crystal, space group, system, functional, remark, surface energy [J/m²]
Ti₃MoRh₂ (110) surface, "P4/mmm, no. 123", film thickness 6.6 Å, HSE06, doubtful: it includes the strain energy of another functional's geometry, 2.38
In₄PAs₃ (010) surface, "Cm, no. 8", film thickness 10.7 Å, SevenNet-0 (machine-learned potential), -, 0.42